Calculated properties

With rev-vdW-DF2, we obtain for CH3CO* → CH3C* + O* over Rh(111) with a CH3C precoverage of 6.0 per nm² (1.01 nm² cell) (remark: this method missed its lab check on clean surfaces' barriers) an activation energy (E_a) relative to the adsorbed reactant state of 1.68 eV, a transition-state energy relative to the separately adsorbed products of 1.67 eV and an E_TS(covered) − E_TS(clean), both relative to the gas phase of 0.63 eV.

Calculations on CCHCH(O)CCC(a) → CCCCHO(a) + CHC(a) on the molybdenum (110) surface with rev-vdW-DF2 (remark: this method missed its lab check) yield an activation energy (E_a) relative to the adsorbed reactant state of 0.41 eV.

With optB88-vdW//rev-vdW-DF2, we obtain for loss of a C atom from CHC* to the Ru(10-11) surface, leaving CH* + C* (remark: the same calculation in rev-vdW-DF2 missed its lab check) an activation energy (E_a) relative to the adsorbed reactant state of 0.58 eV.

Calculations on the decomposition of surface-bound CH3CHO to surface-bound CH3CO and hydrogen adatom on Ir(111) with optB88-vdW//rev-vdW-DF2 (remark: the same calculation in rev-vdW-DF2 missed its lab check; the saddle is mainly another motion than the bond's breaking) yield an activation energy (E_a) relative to the adsorbed reactant state of 0.15 eV and an apparent activation barrier, referenced to the gas-phase reactant of -0.75 eV.